Simulation summary

HSE06 ΔSCF on r²SCAN+rVV10 geometries run on low-quartz SiO2(0001), bare, siloxane-terminated, C atom (in C3H8N; bonded to 3 H and C) of the adsorbed product of the step Hf(NEtMe)4 → Hf(NEtMe)3* + NEtMe*, adsorption density 0.70 nm⁻² (remark: not checked against measurements; the product may have lower forms) finished: shift in C 1s binding energy from that of C bonded to 3 H and another C in tetrakis(ethylmethylamino)hafnium vapour = 0.80 eV
DFT-r2SCAN run on a-In–Ga–Zn–O with cation ratio In:Ga:Zn = 1:3:6, O atom (bonded to 4 Zn; 3.50 Å from the defect) at interstitial H (charge +1; as a hydroxyl; nearest metals Ga at 2.4 Å, Ga at 2.5 Å, Zn at 2.8 Å, In at 3.4 Å and Zn at 3.5 Å) (remark: such values missed their lab check; a learned potential made the glass) finished: oxygen-17 quadrupolar coupling C_Q = 1.27 MHz, EFG asymmetry parameter η = 0.47
TASK on r²SCAN geometries run on InSb (F-43m) with Y on 3.12% of the In sites (4.5×10²⁰ cm⁻³), periodic array of neutral dopants, at the undoped r2SCAN+rVV10 lattice, no spin-orbit coupling (remark: not checked against measurements) finished: rms electron–impurity matrix element times supercell volume at momentum transfer 0.83 Å⁻¹, 0.74 eV from the band edge = 120 eV Å³
HSE06-D3(BJ)//r²SCAN+rVV10 run on clean AlN(0001)-(2×2) surface with Al adatoms, neutral As atom on N's site, 1.00 nm² surface cell (remark: includes a rearrangement of the surface; its k-points omit Γ, so the gap may be too wide) finished: theoretical Eg of the slab (surface states included) with As in layer 2 = 1.50 eV, highest occupied level of the slab with As in the second atomic layer, relative to vacuum = -4.33 eV, lowest unoccupied state of the slab with As in the second layer from the surface, relative to E_vac = -2.82 eV, theoretical gap of the thin slab with its surface states (with As in the fourth atomic layer) = 1.72 eV, highest occupied level of the slab (with As in the fourth atomic layer, relative to vacuum) = -4.54 eV, lowest unoccupied level of the slab (with As in the fourth atomic layer, relative to vacuum) = -2.82 eV
HSE06 on r²SCAN geometries run on amorphous In-Ga oxide (In:Ga = 3:1), O atom (bonded to 3 In at 2.03 to 2.08 Å), defect-free, quenched sample 8 (remark: such values missed their lab check; a learned potential made the glass) finished: oxygen-17 quadrupolar coupling C_Q = 6.65 MHz
r²SCAN+rVV10 run on otherwise H-saturated Ge(001)(2×1), reaction PH2* + H* → PH* + H2(g) (elimination from an adsorbed fragment; the group's H leaves with the other site's H) at the two atoms of one dimer (Ge-PH2 and Ge-H), surface cell area 2.56 nm² (remark: not checked against measurements; the path's product lies well above the lowest) finished: ΔE_rxn (separated products) = 2.02 eV, reaction energy to the adsorbed products, before desorption = 1.99 eV, energy needed to release the adsorbed product into the gas phase = 0.03 eV
r²SCAN on HSE06 geometries run on theta-Al2O3, pair made of Hf incorporated on the Al sublattice and Si incorporated on the Al sublattice, charge -1, spin 1/2, on the Al site with 4 O at a mean 1.77 Å and the Al site with 6 O at a mean 1.93 Å, about Cs symmetry, nucleus: Hf with 6 O at 2.03 to 2.35 Å, part of the defect and with the most spin finished: Voronoi spin population of the atom = 0.299 electrons
DFT-HSE06 run on quartz-type GeO2, pair made of F incorporated on the O sublattice and F incorporated on the O sublattice, energetically preferred configuration in each charge state (remark: not checked against measurements) finished: relaxation volume ΔV_rel of the 0 charge state = 6.1 Å3, slope of the defect formation energy versus biaxial strain in the (001) plane (tensile positive) for charge state 0 = -42 meV/%, minimum ∂E_form/∂ε over orientations, uniaxial tension along [100] with lateral relaxation, charge state 0 = -27 meV/%, rate of change of the formation energy with uniaxial-stress tensile strain along [100], q = 0, highest value over orientations = 4 meV/%
optB86b-vdW on r²SCAN geometries run on HfC (Fm-3m), vacancy-mediated migration of Pt, on the C sublattice, in a pair with one C vacancy (remark: not checked against measurements) finished: solute–vacancy binding energy (positive = attractive) = 0.23 eV
ωB97M-V/SMD//B3LYP-D4 run on solution-phase oxidation by HO2⁻ of the Si–Si linkage in Si(OH)3–Si(SiH3)3 (a cluster mimicking silicon, with water as solvent), multistep oxidation in 1 M etchant with 3 extra explicit solvent waters (remark: this method missed its lab check) finished: gas-phase electronic contribution to ΔG‡ at 25 °C = 22.5 kJ/mol, solvation contribution to the Gibbs free energy of activation (implicit solvent, 25 °C) = 10.2 kJ/mol, vibrational zero-point term in the activation Gibbs energy at T = 25 °C = 1.0 kJ/mol, thermal contribution to the activation enthalpy (excluding zero-point energy) at 25 °C = -4.1 kJ/mol, −TΔ‡S (25 °C) = 10.9 kJ/mol
rev-vdW-DF2 run on SiH3Cl adsorbed at 2.9 CH2CHCH2 nm⁻² precoverage on the Ni-terminated δ-Ni2Si(100) surface (axes b<a<c), 1.05 nm² surface supercell (remark: the layer rearranges into a higher form than its reference, and a lower one may exist) finished: net QTAIM charge on the adsorbate = -0.14 e, adsorption-induced work function shift Δφ = 0.56 eV, highest harmonic vibrational frequency of the adsorbate = 2130 cm^-1
r²SCAN+rVV10 run on HfF4(100), ligand transfer F* + SiCl3(CH3) → Cl* + SiFCl2(CH3), which hands Cl to a top Hf atom (originally bonded to 6 F), 1.52 nm² cell finished: r(Cl-Hf) at the TS, bond formed = 2.52 Å, r(Si-F) at the TS, bond formed = 1.99 Å, r(Si-Cl) at the TS, bond broken = 2.39 Å, r(F-Hf) at the TS, bond broken = 2.06 Å, lower-bound estimate of the imaginary harmonic frequency at the transition state = 102 cm^-1
DD-r²SCAN run on wurtzite GaN, pair made of Si incorporated on the Ga sublattice and a Ga vacancy, total spin moment of 2 μB in the 0 charge state and 1 μB in the -1 charge state (remark: the spin is unsure) finished: transition level ε(0/-1) measured from the VBM = 1.78 eV, transition level ε(0/-1) measured down from the CBM = 1.91 eV
one-shot HSE06 on r²SCAN+rVV10 orbitals and geometries run on 7-cation-layer free-standing (0001) slab of hexagonal wurtzite GaN (P63mc), 2×2 supercell, 3 OH⁻ added on the face P points toward and 3 H⁺ on the opposite face, 1 substitutional Y_Ga per 35 Å² in the outermost cation layer of the face P points toward (remark: not checked against measurements; sensitive to the arrangement of H; the k-mesh can miss a band edge) finished: surface ionization energy at the positive end of the polarization = 5.71 eV, IE of the P⁻ face = 4.76 eV, depth of the conduction band minimum below the vacuum level of the positive polar face = 2.53 eV, electron affinity of the negative polar surface = 1.58 eV, theoretical band gap (counting any surface states) = 3.2 eV
rev-vdW-DF2 run on HCHO(ads) on Rh(111) with an initial acetylacetonate coverage of 1.9 per nm², 1.57 nm² cell, acac: acetylacetonate (remark: this method missed its lab check on clean surfaces; the clean surface's cell may differ in width) finished: change in E_ads with respect to the pristine surface (positive = less strongly bound) = 0.01 eV
DFT-r2SCAN run on regular Al-O bond near the interface of an orthorhombic HfO2(100) film on amorphous Al2O3, 1.1 Å into the amorphous Al2O3 from interface 1, total charge 0, reaction: Al-O + H2 → Al-H + H-O (remark: one path at one site in one model; may include a change elsewhere in the stack; not checked against measurements) finished: initial-state energy relative to the isolated neutral site and gas-phase H2 = 1.96 eV, energy of the reaction-path end point relative to the neutral site and H2 at infinite separation = 2.19 eV
r²SCAN ΔSCF on r²SCAN+rVV10 geometries run on (110) surface of molybdenum with a 2×1 superstructure of oxygen in threefold hollows at half-monolayer coverage, C atom (in C13H17HfO; bonded to 3 H and C; 4.8 Å above the adsorbate-free surface's top heavy atom) of reacted Hf(MeCp)2Me(OMe) (split into C13H17HfO (on Mo and O) and CH3 (on Mo)), adsorption density 0.55 nm⁻² (remark: not checked against measurements; other products may be lower; the hole is probably overscreened in this small cell; a charge-transfer final state, so the main line may lie higher) finished: core-level C 1s binding-energy shift (relative to C bonded to 3 H and C in gaseous Hf(MeCp)2Me(OMe), after adding the adsorbate-free surface's work function) = 0.55 eV, final-state (screening) part of the C 1s shift (relative to C bonded to 3 H and C in gaseous Hf(MeCp)2Me(OMe), after adding the adsorbate-free surface's work function) = -1.14 eV
rev-vdW-DF2//r²SCAN+rVV10 run on TiO2-terminated tetragonal SrTiO3(001), initially clean, with 2.5 HBr nm⁻² adsorbed, reaction HBr(g) → HBr(surface, split or whole), surface unit cell of 1.21 nm² (remark: not checked against measurements; a rebuilt layer, which a real surface needn't reach) finished: coverage-averaged reaction energy, 0 → this coverage = -1.69 eV, mean energy change of the reaction on going from 0.8 nm⁻² to this coverage = -1.64 eV
DFT-PBEsol run on adsorbed Sb monomer at a type-B step (triangular microfacet) on Pd(111) (remark: the same calculation in r2SCAN+rVV10 missed its lab check on barriers; the program warned about an electronic state) finished: hopping activation energy on the upper side of the step, on the terrace = 0.130 eV, edge-diffusion activation barrier at the lower step edge (hop mechanism) = 0.607 eV, downhill hopping barrier across the step, from the upper edge = 0.814 eV, ES barrier for descent by hopping, E_saddle(step) − E_saddle(terrace) = 0.830 eV, downhill exchange barrier at the step, from the upper edge = 0.051 eV, excess energy of the exchange-descent transition state over the terrace-diffusion transition state = 0.067 eV
DFT-r2SCAN run on a-In–Ga–Zn–O with cation ratio In:Ga:Zn = 1:4:1, O atom (bonded to 1 In and 2 Ga; 2.74 Å from the defect) at an O vacancy holding one H (charge +1; as H on metal; the missing O was bonded to 3 Ga and 1 Zn; nearest metals Ga at 1.8 Å, Ga at 2.0 Å, Ga at 2.4 Å, Zn at 2.6 Å and Ga at 3.6 Å) (remark: such values missed their lab check; a learned potential made the glass) finished: oxygen-17 quadrupolar coupling C_Q = 3.68 MHz, EFG asymmetry parameter η = 0.82
rev-vdW-DF2 run on CH3 on the Al/Rh-terminated RhAl(110) surface at an initial Rh adatom coverage of 15.8 nm⁻², 1.01 nm² surface supercell finished: net QTAIM charge on the adsorbate = -0.18 e, adsorption-induced work function shift Δφ = -0.37 eV, highest harmonic vibrational frequency of the adsorbate = 2829 cm^-1
DFT (LDA) run on Ca+Hf co-substituted rocksalt Al0.75Sc0.25N (cation-site fractions: 8.33% Ca, 8.33% Hf), zero pressure, one Al28Sc12Hf4Ca4N48 SQS (remark: not checked against measurements) finished: a-axis lattice constant = 4.257 Å
rev-vdW-DF2 run on (0001) surface of β-Si3N4 bearing 6.0 NH2 and 6.0 NH per square nanometer, band of the C-H stretch of CH2 bonded to C and N (mixed with the C-H stretch of CH3 bonded to N; the lower in wavenumber of 2 such; 4 modes per cell) at the reacting site after the step N-H* + Hf(NEtMe)4 → N-Hf(NEtMe)3* + HNEtMe, 1.5 nm² supercell (remark: the product may have lower forms) finished: mean bond distance of the stretching bonds = 1.117 Å
PBEsol on r²SCAN geometries run on V2AlC (P63/mmc), Hf incorporated on the Al sublattice (remark: not checked against measurements) finished: heat of solution of hafnium (references: bulk Hf and bulk Al) = 0.95 eV
HSE06-D3(BJ)//r²SCAN+rVV10 run on unpassivated β-Ga2O3(010), reaction H2O → OH* + H* (dissociative adsorption), surface cell area 1.37 nm² (remark: not checked against measurements) finished: adsorption energy before reaction (negative if bound) = -1.65 eV, energy of reaction, from isolated reactants to product = -1.76 eV, ΔE_rxn from the separated reactants to the product, at the most favourable site found = -2.60 eV
DFT-HSE06 run on a Si vacancy near the interface of Si3N4 on Si(111), 4.6 Å into the Si from interface 1, at a site bonded to 4 Si, Fermi level at the VBM of Si, against Si (remark: one site in one model; a nearby site is lower; a lower state of another sort isn't counted; not checked against measurements) finished: formation energy (q = +2) = 4.10 eV, formation energy (q = +1) = 3.78 eV, formation energy (q = 0) = 3.79 eV, formation energy (q = -1) = 4.59 eV
TASK run on interstitial H atom near the interface of Si3N4 with GaN(1-100), depth of 0.8 Å in amorphous Si3N4 from interface 2, 1 N neighbor(s) in charge state +1, 1 Ga and 1 Si neighbor(s) in charge state -1 (remark: one site in one model; one charge is only metastable; the same calculation in HSE06 missed its lab check) finished: thermodynamic charge transition level ε(+1/0) referenced to the GaN valence band maximum = 4.85 eV, thermodynamic charge transition level ε(0/-1) referenced to the GaN valence band maximum = 1.04 eV
DFT-r2SCAN run on Ta2C (P-3m1), vacancy-mediated migration of Fe, at a Ta lattice site with a paired Ta vacancy, rich limits bounded by the pure elements or by spontaneously forming vacancies, no competing compounds included (remark: this method missed its lab check; diffusion in real samples may be far faster) finished: diffusion activation energy at the equilibrium vacancy concentration under Ta-rich conditions = 8.09 eV, diffusion activation energy at the equilibrium vacancy concentration under C-rich conditions = 7.00 eV
r²SCAN+rVV10 with HSE06 band edges run on ordered In0.75Al0.25As (P-43m), Sc incorporated on the Al sublattice, chemically ordered alloy finished: sole stable charge state = 0.00 e
RPBE//r²SCAN+rVV10 run on initially bare CoSi2(111), ending in a Si-Co-Si trilayer, after adsorbing 12.8 Cl per nm², reaction HCl(g) → Cl(surface) + 1/2 H2(g), 1.10 nm² cell (remark: not checked against measurements; a rebuilt layer, which a real surface needn't reach) finished: coverage-averaged reaction energy, 0 → this coverage = -0.48 eV
LAK on r²SCAN geometries run on amorphous In-Ga oxide (In:Ga = 1:5), Ga atom (bonded to 5 O; 3.37 Å from the defect) at an O vacancy (charge 0; the missing O was bonded to 3 Ga; nearest metals Ga at 1.5 Å, Ga at 1.5 Å, Ga at 3.4 Å, Ga at 3.7 Å and Ga at 3.7 Å) (remark: such values missed their lab check; a learned potential made the glass; includes a lasting rearrangement of the glass) finished: ⁷¹Ga quadrupolar coupling constant C_Q = 16.6 MHz
PW6B95-D3(BJ)//ωB97X-D3(BJ) run on the reactant complex of the gas-phase ligand exchange WO2Cl2 + Ga(CH3)3 → WO2(CH3)Cl + Ga(CH3)2Cl, singlet (remark: not checked against measurements) finished: relative enthalpy ΔH at 298 K (isolated reactants taken as zero) = -21.4 kJ/mol